DFT results

According to r²SCAN-D4/SMD//B3LYP-D4, the Si-N bond-breaking reaction in wet etching of silicon nitride by aqueous H3PO4 plus H3O⁺ (cluster model Si(OH)F2-NHSiH3) (with 3 extra water molecules treated explicitly, 1 mol L⁻¹ preassembled etchant, via an associative pathway) (remark: this method missed its lab check; ωB97M-V's Si-N barriers are far below those from measured etch rates) has a Gibbs energy barrier at 25 °C (largest rise from the reactants or any minimum reached first) of 51.4 kJ/mol and a log10 of the Eyring rate per bond in s⁻¹ (25 °C, 1 mol/L of preassociated etchant) of 3.8.
At the ωB97M-V with measured sublimation enthalpies level, the reaction 1/4 [CuCl]4(g) + SiH(CH3)3(g) → Cu(s) + SiCl(CH3)3(g) + 1/2 H2(g) (remark: this method missed its lab check) shows a reaction enthalpy at 298 K of -1.03 eV.